First-principles data

DFT-r2SCAN gives RuBe2 [P63/mmc] an electrons outside the atoms per formula unit of 1.34.